- Hf3Zr2Mn (Cmmm), (100) surface, 4.9 Å film: r²SCAN electron work function 3.7 eV
- Mo3Cr (Pm-3n), point defect Mo_Cr^0, supercell of 32 atoms: HSE density of states within about 0.4 eV of the Fermi energy 0.450 states/eV per atom
- Au8Sn (I4/mmm), (001) slab, 8.2 Å thin film: HSE (remark: doubtful) density of states within about 0.2 eV of the Fermi energy 0.189 states/eV per atom
- YCu2Ga2 (Fmmm): GGA-PBEsol volume 17 A^3/atom
- Zr2Ni3CuGa2 (P3m1), (11-20) slab, 8.2 Å thin film: r²SCAN electron work function 4.3 eV
- CaScCu2Ga2 (P-3m1), (11-20) slab, 6.4 Å thin film: r²SCAN surface energy γ 1.5 J/m²
- KICl2 (P63/mmc): SevenNet-0 (machine-learned potential) (remark: doubtful: it relaxed to a cell whose proportions differ from the given one's by over 8%) second-order elastic constant C44 0.59 GPa, Voigt-Reuss-Hill Poisson ratio ν_VRH 0.442, vL (polycrystal) 2.312 km/s, vt (polycrystal) 0.743 km/s, Debye temperature ΘD from the average sound velocity 71.45 K
- LaLu2AlO6 (Pmn2_1), (010) slab, 11.1 Å thin film: HSE mean NN distance 1.984 Å, film thickness t from the outermost nuclear positions 9.397 Å, smallest interatomic separation 1.792 Å
- La2MnPd3Sb4 (C222), point defect Ge_Sb (site 2 of 3), 1/12 substitution: PBEsol+DMFT (remark: not the ground state) largest paramagnetic-state d-shell local moment at long times 3.510 μ_B, maximum short-time (τ = 0) d-shell moment 3.645 μ_B
- Mg3Y3IrCuZn (P3), point defect O_i^0, supercell of 27 atoms: r²SCAN density of states within about 0.4 eV of the Fermi energy 0.669 states/eV per atom
- Rb2RhF6 (P-3m1), neutral Rb vacancy, 27-atom cell: vdW-DF2 total magnetization of the cell 4 μ_B, largest local magnetic moment (spin contribution) 0.864 μ_B
- Ca2CdO3 (P-3m1), (10-10) slab, 11.7 Å thin film: rSCAN CBM depth below vacuum 2.4 eV
- Sr2AuGe3 (Fmmm), neutral Au vacancy, 24-atom cell, from the pure elements: rMS-RPBEl (remark: doubtful: it includes the strain energy of another functional's geometry) energy of formation 1.4 eV
- CdNiC2O6 (R-3), point defect Co_Ni, 1/7 substitution: r2SCAN+rVV10 theoretical max. energy gap near EF 1.855 eV, theoretical E_gap (HOMO-LUMO) 1.855 eV
- Cr4GeC2P (P-6m2), point defect As_P, 1/4 substitution: GGA-PBEsol (remark: doubtful) ΔE_sub 0.7 eV
- GaAl3SbPAs2 (Amm2): GGA-PBEsol volume 24 A^3/atom